DFT results

1. β-Si3N4(0001) with 6.0 NH2 and 6.0 NH per nm², band of the bend of CH bonded to two C and Hf (the 4th highest in wavenumber of 5 such; 5 modes per cell) at the reacting site after the step N-H* + Hf(MeCp)2Me(OMe) → N-Hf(MeCp)2(OMe)* + CH4, 1.5 nm² cell: r2SCAN+rVV10 (remark: the product may have lower forms) portion of the band attributable to the stated motion 69 %
2. H-terminated Si(100)-(2×1) (one H per dimer atom), band of the rock of CH3 bonded to N (mixed with the rock of CH3 bonded to C; the higher in wavenumber of 2 such; one mode per cell) at the reacting site after the step Si-H* + Hf(NEtMe)4 → Si-NEtMe* + HfH(NEtMe)3, 1.2 nm² cell: r2SCAN+rVV10 (remark: the product may have lower forms) portion of the band attributable to the stated motion 32 %
3. alpha-cristobalite SiO2 (101) surface carrying 4.9 × 10¹⁴ single silanols/cm², band of the antisymmetric deformation of CH3 bonded to C (mixed with the antisymmetric deformation of CH3 bonded to O; 2 modes per cell) at the reacting site after the step O-H* + Si(nPr)(OMe)3 → O-Si(nPr)(OMe)2* + MeOH, 1.6 nm² cell: r2SCAN+rVV10 (remark: the product may have lower forms) portion of the band attributable to the stated motion 45 %
4. Ge(100)-(2×1) with 0.5 ML OH and 0.5 ML H (one of each on every dimer, OH all on one side of the row), band of the rock of CH3 bonded to N (the higher in wavenumber of 2 such; 3 modes per cell) at the reacting site after the step O-H* + Hf(NEtMe)4 → O-Hf(NEtMe)3* + HNEtMe, 1.3 nm² cell: r2SCAN+rVV10 (remark: the product may have lower forms) portion of the band attributable to the stated motion 34 %
5. hydroxylated monoclinic HfO2(-111) with terminal OH, bridging OH and H2O densities of 2.3, 2.3 and 2.3 nm⁻² respectively, band of the torsion of OH2 bonded to Hf (3 modes per cell), 1.3 nm² cell: r2SCAN+rVV10 portion of the band attributable to the stated motion 76 %
6. hydroxylated α-Al2O3(0001) surface with 15.3 bridging OH groups per nm², band of the antisymmetric Hf-Cl stretch of Cl bonded to Hf (one mode per cell) at the reacting site before the step O-H* + O-HfCl3* → (O)2HfCl2* + HCl (earlier: HfCl4 binds at O-H and loses Cl as HCl), 1.4 nm² cell: r2SCAN+rVV10 (remark: less sure, as it couples to atoms that were held) portion of the band attributable to the stated motion 77 %
7. clean Ru(0001) surface, band of the up-and-down vibration of H bonded to three Ru (one mode per cell) at the reacting site before the step Et* + H* → C2H6 (earlier: C2H6 dissociates at a bond to H), 1.0 nm² cell: r2SCAN+rVV10 portion of the band attributable to the stated motion 76 %